First-principles data

## α-cristobalite SiO2(101) surface with 4.9 single silanol groups per nm², band of the torsion of OH bonded to Si (one mode per cell) at the reacting site after the step O-H* + HfCp(NMe2)3 → O-Hf(C5H5)(NMe2)2* + HNMe2, lateral cell size 1.6 nm²
rev-vdW-DF2 results
remark: such values missed their lab check in r2SCAN+rVV10; the product may have lower forms
harmonic wavenumber: 1006 cm-1

## H–Si(100)(2×1) with one Si–H bond per dimer atom, band of the umbrella of CH3 bonded to N (4 modes per cell) at the reacting site after the step Si-H* + HfCp(NMe2)3 → Si-Hf(C5H5)(NMe2)2* + HNMe2, lateral cell size 1.2 nm²
rev-vdW-DF2 results
remark: the product may have lower forms
harmonic wavenumber (intensity-weighted mean): 1393 cm-1